Computed values

r²SCAN+rVV10 run on Si(100)-(2×1), with one Cl on each dimer atom, reaction SiH3Me → SiH2Me* + H* (opening one of the surface's Si-Si bonds; SiH3Me = methylsilane), 1.18 nm² cell finished: length of the new Si-Si bond in the product = 2.34 Å, length of the new H-Si bond in the product = 1.50 Å
r²SCAN+rVV10 run on otherwise H-covered Si(001)-2×1, with one C atom in the nearest like top site that isn't bonded to the site, reaction SiH2Cl2(g) → SiH2Cl* + Cl* (dissociative adsorption) at the two atoms of one dimer (bare Si and bare Si), 2.36 nm² cell finished: length of the new Si-Si bond in the product = 2.33 Å, length of the new Cl-Si bond in the product = 2.09 Å